Calculated properties

compound; space group; system; method; remark; result
amorphous As2Se3; -; reaction As-As + H2 → As-H + H-As of one molecule with one As-As bond, at one 2.54 Å bond picked as typical, with the attacked As bonded to 2 Se and 1 As, and the leaving As to 2 Se and 1 As at angles of 86° and 96° to the bond; r2SCAN on r2SCAN+rVV10 geometries; "not checked against measurements; a learned potential made the glass"; initial-state energy (molecule next to the bond) referenced to the free gas and the bare glass 0.24 eV
polar orthorhombic hafnium(IV) oxide; Pca2_1; pair made of a tantalum substitutional on hafnium and a carbon substitutional on oxygen (Ta(Hf)–C(O)), charge 0, spin 1/2, on the O site with 3 Hf at a mean 2.10 Å, about C1 symmetry, nucleus: O with 3 Hf at 2.14 to 2.24 Å and 1 Ta at 2.21 Å, 2.74 Å from the atom with the most spin; HSE06; "this charge is never the stable one; the electron may be partly the host's own"; "smallest-magnitude principal value of the ¹⁷O hyperfine tensor -15.1 MHz; ¹⁷O HFC principal value Aii (second largest in magnitude) -15.2 MHz; largest-magnitude principal value of the ¹⁷O hyperfine tensor -33.3 MHz; core contribution to the ¹⁷O Fermi contact term 4.40 MHz"
cubic elemental silicon (Si); Fd-3m; Al on an interstitial site at the Shockley partial with a 90° angle between Burgers vector and dislocation line, Burgers vector 1/6⟨112⟩, line along ⟨110⟩, glide plane (111), core structure: glide set, with the single-period reconstruction, one defect per 15.4 Å of line; HSE06 on r2SCAN geometries; not checked against measurements; "stable q (core site, EF − EV = Eg/2) 1 e; stable q (bulk site, EF − EV = Eg/2) 1 e; ε(+1/0) − E_VBM,bulk at the core 0.59 eV; ε(0/-1) − E_VBM,bulk at the core 0.72 eV; charge transition level ε(+2/+1) in the bulk, relative to the VBM 0.22 eV"
Ti at the coherent interface of Rh(111) with Ru(0001); -; one solute atom per 0.75 nm², matched at 1:1 surface cells, rotated by 0°, Ru strained by -0.6% and -0.6%; PBEsol; "the same calculation in r2SCAN missed its lab check; an idealized interface, with no sites tried inside the Ru; the conductor would break within itself first"; Δ(2γ_int) per solute atom in the Rice-Wang model, solute on the Ru fracture surface (negative = embrittling) 1.63 eV